Computed values

CuCrTe₂ [P-4m2, No. 115] by PBEsol => formation energy 0.1 eV per atom
BaC2 [C2/c] by PBE => formation energy 0.0 eV per atom; vs experiment: BaC2 (I4/mmm): formation enthalpy = -17.7 kcal/mol, or -0.256 eV/atom (298 K)
TiTa₂NbC₄ [Cm, No. 8] by PBEsol => formation energy -0.8 eV per atom
BiTeF [P6₃mc, No. 186] by r2SCAN+rVV10 (remark: doubtful: it includes the strain energy of another functional's geometry) => formation energy -1.2 eV per atom
SbNbAs₂Cl₂ [P3m1, No. 156] by LDA (remark: doubtful: it includes the strain energy of another functional's geometry) => formation energy -0.5 eV per atom
Au₂In [P6₃/mmc, No. 194] by PBE => formation energy -0.1 eV per atom
TaW2CN2 [P3m1] by WC (remark: doubtful: it includes the strain energy of another functional's geometry) => formation energy -0.6 eV per atom
Pb2NbTiO6 [P4mm] by PBEsol => formation energy -2.3 eV per atom
ordered GaP₀.₇₅As₀.₂₅ [Cm, No. 8] by LDA => formation energy -0.4 eV per atom
Bi8S9 [R-3m] by r2SCAN+D3(BJ) => formation energy -0.4 eV per atom
MnPb₃Se₂Te₂ [Pm, No. 6] by SevenNet-0 (machine-learned potential) (remark: not the ground state) => formation energy -0.4 eV per atom
SnMoS₄ [P2/m, No. 10] by r2SCAN (remark: doubtful: it includes the strain energy of another functional's geometry) => formation energy -0.5 eV per atom